Calculated properties

Q: What does HSE06 (relaxed in HSE06) give for a-InGaZnO4 with interstitial O (site whose q = 0 relaxed structure is a peroxide, cation distances 1.94 Å (Zn) and 2.19 Å (In) for one O, 2.16, 2.20 and 2.30 Å (all In) for the other) (remark: a learned potential made the glass; not checked against measurements, and a related check on crystals missed; the RPA puts such levels lower in energy; one site in one model)?
A: The E_CBM - E(0/2-) is 0.75 eV.